Simulation summary

formula; system; theory; remark; C_Q (e²qQ/h) of ¹⁷O [MHz]
amorphous phase of In-Ga-Zn-O with 10:1:1 cation stoichiometry; "O atom (bonded to 2 Ga and 1 Zn; 2.84 Å from the defect) at an O vacancy holding two H (charge 0; as two H on metals; the missing O was bonded to 2 In, 1 Ga and 1 Zn; nearest metals Ga at 2.2 Å, Zn at 2.2 Å, In at 2.2 Å, In at 2.3 Å and In at 3.6 Å)"; LAK on r²SCAN geometries; "such values missed their lab check; a learned potential made the glass"; 4.10